DFT results

When GaFe6Ge [P-6m2, No. 187] is calculated with MS-B86bl, the electronic density of states near the Fermi level (within about 0.4 eV) is 0.616 states/eV per atom, the spin polarisation in the vicinity of the Fermi level is -26.29 % and the largest on-site spin moment is 2.372 Bohr magnetons.

We ran hybrid DFT (HSE06) on a neutral missing molybdenum atom in MoNbO4 [I-4m2, No. 119] (30-atom supercell) (remark: doubtful: the run may have ended in a false, metastable or unconverged electronic or spin state) and found that its electronic density of states near the Fermi level (within about 0.4 eV) is 0.272 states/eV per atom.

When a substitutional copper impurity at the nickel site in NiMgSi [P4/nmm, No. 129] (on 1 of 8 sublattice sites) is calculated with r2SCAN+rVV10, the electronic density of states near the Fermi level (within about 0.4 eV) is 0.462 states/eV per atom.

When Ga3FeSr2 [P6_3/mmc, No. 194] is calculated with DFT-PBEsol (remark: not the ground state), the electronic density of states near the Fermi level (within about 0.4 eV) is 0.730 states/eV per atom, the spin polarisation in the vicinity of the Fermi level is -36.38 % and the largest on-site spin moment is 2.220 Bohr magnetons.